Calculated properties

| compound | space group | case | theory | result |
|---|---|---|---|---|
| FeIn2Se4 | I-42m | for T = 600 K | r²SCAN+rVV10 | percentage ratio of third-order to harmonic forces under classical thermal sampling 29; percentage contribution of four-phonon processes to the scattering of heat-carrying phonons 23; percentage of lattice thermal conductivity from wave-like tunnelling 5 |
| Sr6N2Te3 | I4/mmm | for T = 600 K | r²SCAN+rVV10 | percentage ratio of third-order to harmonic forces under classical thermal sampling 26; percentage contribution of four-phonon processes to the scattering of heat-carrying phonons 18; percentage of lattice thermal conductivity from wave-like tunnelling 17 |
| InAl7N8 | Cm | at 300 K | r2SCAN meta-GGA | percentage ratio of third-order to harmonic forces under classical thermal sampling 12; percentage contribution of four-phonon processes to the scattering of heat-carrying phonons 2 |
| Ba4InNbO8 | Cmmm | for T = 300 K | r2SCAN meta-GGA | percentage ratio of third-order to harmonic forces under classical thermal sampling 16; percentage contribution of four-phonon processes to the scattering of heat-carrying phonons 14; percentage of lattice thermal conductivity from wave-like tunnelling 12 |
| BeGeAsP | Cc | at 600 K | r2SCAN meta-GGA | percentage ratio of third-order to harmonic forces under classical thermal sampling 20; percentage contribution of four-phonon processes to the scattering of heat-carrying phonons 11; percentage of lattice thermal conductivity from wave-like tunnelling 0.00 |
| BaCr2O4 | Pmmn | for T = 600 K | r²SCAN+U | percentage ratio of third-order to harmonic forces under classical thermal sampling 20; percentage contribution of four-phonon processes to the scattering of heat-carrying phonons 8; percentage of lattice thermal conductivity from wave-like tunnelling 8 |
| Ge3O4 | P4_2/mbc | for T = 600 K | r2SCAN meta-GGA | percentage ratio of third-order to harmonic forces under classical thermal sampling 19; percentage contribution of four-phonon processes to the scattering of heat-carrying phonons 8; percentage of lattice thermal conductivity from wave-like tunnelling 13 |
| Hf(AsO4)F | C2/m | for T = 600 K | r2SCAN meta-GGA | percentage ratio of third-order to harmonic forces under classical thermal sampling 19; percentage contribution of four-phonon processes to the scattering of heat-carrying phonons 18; percentage of lattice thermal conductivity from wave-like tunnelling 21 |